Calculated properties

We ran GGA-PBEsol on InRh₃Mg₂ (space group P4/mmm, tetragonal) and found that its elastic stiffness constant C33 is 214.5 GPa, its elastic stiffness constant C44 is 86.23 GPa, its Poisson's ratio νH in the Hill approximation is 0.284, its longitudinal wave velocity of the polycrystalline aggregate is 5.241 km/s, its polycrystalline transverse sound velocity is 2.877 km/s and its elastic Debye temperature θD is 385.6 K.
When the (010) surface of Ga3Al2P4Sb (space group Imm2) (5.9 Å film) is calculated with LDA, the computed electronic band gap is 0.0 eV.
We ran LDA on a neutral Ti monovacancy (site 3 of 3) in titanium(III) sulfide (Ti₂S₃) (space group P-31c, trigonal) (40-atom simulation cell, Ti-rich chemical potentials) (remark: doubtful: it includes the strain energy of another functional's geometry) and found that its formation energy E_f is 4.1 eV.
We ran HSE on Ta substituting for Sc in ScRhPt2 (space group P4/mmm) (1 in 8) and found that its density of states within about 0.4 eV of the Fermi energy is 0.556 states/eV per atom.
We ran r²SCAN on substitutional W on the Mo site in Ni₂Ru₂Mo (space group I4mm, tetragonal) (sublattice concentration 1/5) and found that its density of states within about 0.4 eV of the Fermi energy is 1.189 states/eV per atom.
When the (110) surface of VWPd4 (space group P4/mmm) (5.8 Å film) is calculated with GGA-PBEsol, the surface energy per unit area is 2.4 J/m2.
We ran HISS+SOC on the (0 1 0) facet of CdAg₂SiS₃Se (space group Cm, monoclinic) (t_film = 3.9 Å) and found that its valence band maximum below the vacuum level is 6.5 eV.
We ran HSE on the (1 1 0) facet of AlCoMn₂ (space group P4mm, tetragonal) (t_film = 4.0 Å) and found that its net magnetic moment μ is 2.4 μB/atom.
We ran GGA-PBEsol on a neutral Cu monovacancy (next to 3 Al and 9 Cu) in AlCu₂Ni (space group Cm, monoclinic) (36-atom supercell, referenced to the pure elements) and found that its formation energy E_f is 1.3 eV.
We ran PET-OMat-S (machine-learned potential) on Mn₄NbZr (space group P-3m1, trigonal) and found that its bulk modulus is 175 GPa.
We ran HSE on neutral Ga on the In site (2-fold site) in Ga₆In₂N₇Sb (space group Pm, monoclinic) (32-atom supercell, referenced to the pure elements) (remark: doubtful: it includes the strain energy of another functional's geometry) and found that its formation energy E_f is -0.3 eV.
We ran r2SCAN+D3(BJ) on Pb substituting for Si in beta-Si3N4 (space group P63/m) (8.33% Pb) and found that its computed max. energy gap near EF is 3.121 eV and its computed E_LUMO − E_HOMO is 3.121 eV. Experiment gives undoped Si3N4 (amorphous) a band gap of 5.0 eV (298 K).